formula & symmetry & method & density [g/cm³] & E$_{compound}$ − E$_{competing}$ phases [meV per atom] & cohesive energy per atom [eV per atom] & total DOS at the Fermi energy [per eV per atom] \\
\hline
Ta$_2$Sc$_4$N$_7$ & I4/mmm & r2SCAN+rVV10 & 7.17 & 116 & 6.97 & 0.11 \\